Task: estimate the PBEsol result for hexagonal perovskite Ba₃MgIr₂O₉.
Answer: formation energy -2.03 eV/atom

Task: estimate the r2SCAN result for pseudowollastonite (monocalcium silicate) [C2/c].
Answer: depth of the self-trapped hole's level 2.76 eV and hole self-trapping energy 1.052 eV

Task: estimate the r2SCAN+rVV10 result for HgCd₇Te₈ [F-43m].
Answer: formation energy -0.47 eV/atom

Q: What does HSE06 give for AgIn8(PF6)7F6 [P1]?
A: The calculated least direct gap is 3.49 eV.

Q: What does r2SCAN give for Ti₂Si₂O₇ [C2/m]?
A: The largest atomic moment is 0.69 μB, the magnetisation is 0.00 T and the lead of parallel spins over the best other order is -2 meV per magnetic atom.

Q: What does PBEsol give for Cu₂ZrSn [P6₃/mmc]?
A: The calculated band gap is 0.00 eV.

Q: What does r2SCAN give for TbCdSn₂(212) [P4/mmm]?
A: The surface energy is 0.70 J/m2.

Task: estimate the HSE06 result for Ba₅Nb₄O₁₅ [P-3m1].
Answer: magnetic moment 0.00 μB/atom